First-principles data

MACE-MPA-0 (machine-learned potential) predicts that CrB-type NiB (applied [010]–[100] shear of +3%) (remark: without LO-TO splitting) has a highest phonon wavenumber at q = 0 (without LO–TO splitting) of 694 cm-1.

DFT (PBEsol) predicts that Ca1 F4 Sr1 [Cmmm, no. 65] (remark: without LO-TO splitting) has a highest phonon wavenumber at q = 0 (without LO–TO splitting) of 411 cm-1.